Simulation summary

YbRu₂Si₂ (ytterbium ruthenium silicide) [I4/mmm, tetragonal], (100) face, 6.2-Å-thick slab by r²SCAN => workfunction 4.34 eV
gamma-GaSe, point defect Hf_Ga (site 2 of 2), on 1 of 14 sublattice sites by r²SCAN (remark: doubtful: it includes the strain energy of another functional's geometry) => substitution energy 1.06 eV